Formula  Space group  System  Theory  Remark  Result
GeSi8C3  Cm  -  GFN1-xTB (tight binding)  -  D(E) averaged from about 0.4 eV below to about 0.4 eV above E_F 0.162 states/eV per atom
MgY2O4  I4/mmm, tetragonal  -  DFT (PBEsol)  -  E_form -3.22 eV atom⁻¹
Sr2CuCrO4  P4/mmm  -  r2SCAN meta-GGA  not the ground state  D(E) averaged from about 0.2 eV below to about 0.2 eV above E_F 0.310 states/eV per atom; spin polarization around the Fermi energy 77.31 %; max. atomic spin moment m_s 3.353 μB
GeBi2Te4  -  nanosheet  PW91  doubtful  electron affinity 4.18 eV